First-principles data

Task: estimate the r2SCAN+rVV10 result for Yb-doped polar orthorhombic ZrO₂ (Pca2₁) with Yb on 12.5% of cation sites and charge-compensating vacancies on 3.12% of O sites (zero external stress, random alloy modelled by one Zr₂₈Yb₄O₆₂ SQS).
Answer: mean Bader charge on Yb atoms 2.22 e, mean Bader charge on Zr atoms 2.68 e and mean Bader charge on O atoms -1.35 e